Computed values

| Crystal | Space group | System | Method | Remark | Result |
|---|---|---|---|---|---|
| ferroelectric SrBi<sub>2</sub>Ta<sub>2</sub>O<sub>9</sub> | - | Au replacing Bi | HSE06 | - | r<sub>min</sub>(Au–O), charge state q = +4 1.94 angstrom; gold displacement from the lattice site in the +4 charge state 0.92 angstrom; r<sub>min</sub>(Au–O), charge state q = +3 1.93 angstrom; gold displacement from the lattice site in the +3 charge state 0.88 angstrom; r<sub>min</sub>(Au–O), charge state q = +2 1.97 angstrom; gold displacement from the lattice site in the +2 charge state 0.77 angstrom |
| cubic Dy<sub>2</sub>O<sub>3</sub> | Ia-3 | Au replacing Dy, on the 24d site with 6 O neighbours at a mean 2.28 Å | HSE06 | this charge state isn't settled | r<sub>min</sub>(Au–O), charge state q = +3 1.99 angstrom; gold displacement from the lattice site in the +3 charge state 0.81 angstrom |
| tausonite (SrTiO<sub>3</sub>) | - | Au replacing Ti | r²SCAN | this charge state isn't settled | r<sub>min</sub>(Au–O), charge state q = -1 1.99 angstrom; gold displacement from the lattice site in the -1 charge state 0.02 angstrom |
| HfZrO4 | P-1 | interstitial Au, an ordered alloy | r²SCAN | this charge state isn't settled | r<sub>min</sub>(Au–O), charge state q = -2 2.26 angstrom; r<sub>min</sub>(Au–O), charge state q = -3 2.32 angstrom |